Calculated properties

Compound & Space group & System & Functional & Remark & Result \\
\hline
trigonal Co2AlSi2 (0001) surface & P-3m1, trigonal & outermost layer Si, subsurface Co & r2SCAN & - & vacuum work function 5.1 eV \\
triclinic RbSbBrF3 & P-1, triclinic & missing F atom (VF), on the 2i (0.22, 0.26, 0.7) site & DD-RSH-CAM & - & charge-state transition level (+1/0) referenced to the VBM 3.67 eV; charge-state transition level (+1/0) under the CBM 2.82 eV; charge-state transition level (0/-1) referenced to the VBM 4.09 eV; charge-state transition level (0/-1) under the CBM 2.40 eV \\
tetragonal RbNaS (101) surface & P4/nmm, tetragonal & outermost layer Rb, subsurface Na & r2SCAN+rVV10 & - & depth of empty surface states below the conduction band minimum 0.54 eV; mean of the two principal surface stresses (tension positive) 0.5 N/m \\
AgAl0.9In0.1Te2 & I-42d, tetragonal & chemically disordered alloy & r2SCAN+rVV10 & - & mixing enthalpy ΔH_mix 0.9 meV atom⁻¹; regular-solution coefficient of the mixing energy 0.039 eV per shared site; density 5.42 g/cm3; V/V_Vegard − 1 0.0 % \\
orthorhombic La2NBr2F & Ibam, orthorhombic & substitutional Zr impurity at the La site (ZrLa), growth conditions most conducive to defect formation & r2SCAN with HSE06 band edges & further charges may be stable & formation energy for E_F in the middle of the band gap 0.96 eV \\
monoclinic Mg6SeS5 & C2/m, monoclinic & substitutional F impurity at the Se site (FSe), growth conditions most conducive to defect formation & r2SCAN with HSE06 band edges & - & formation energy for E_F in the middle of the band gap 0.31 eV \\
orthorhombic Ca5Ga6O14 (100) surface & Cmc21, orthorhombic & outermost layer 2 O, subsurface CaGa and, on the other side, outermost layer CaGa2O4, subsurface 2 O & r2SCAN & - & γ_avg 1.31 J m⁻²; E_SS − E_V (filled surface states) 1.21 eV; depth of empty surface states below the conduction band minimum 0.21 eV; mean tensile surface stress averaged over in-plane directions -0.9 N/m \\
orthorhombic Cu3PSe2S2 & Pmn21, orthorhombic & substitutional N impurity at the Se site (NSe), 2a site, fractional coordinates 0, 0.14, 0.61, growth limit where the defect forms most readily & r2SCAN with HSE06 band edges & - & formation energy for E_F in the middle of the band gap 1.40 eV \\
bixbyite Sc2O3 & - & Be hopping between interstitial positions, doubly positive & r2SCAN & - & E_mig for 3D diffusion 1.63 eV \\
SrCF & C2/m & F vacancy & HSE06 & - & charge-state transition level (+1/0) referenced to the VBM 4.04 eV; charge-state transition level (+1/0) under the CBM 0.98 eV \\
orthorhombic Y2S3 & Pnma, orthorhombic & substitutional Ca impurity at the Y site (CaY), 4c position, (x, y, z) = (0.19, 0.25, 0.5), growth chemical potentials minimizing the defect's E_form & r2SCAN with HSE06 band edges & further charges may be stable & formation energy for E_F in the middle of the band gap 0.74 eV \\
tetragonal Sr4ZnIn3 (100) surface & P4/mmm, tetragonal & outermost layer 4 Sr, subsurface ZnIn3 and, on the other side, outermost layer ZnIn3, subsurface 4 Sr & r2SCAN & - & γ_avg 0.81 J m⁻²; mean tensile surface stress averaged over in-plane directions 0.2 N/m \\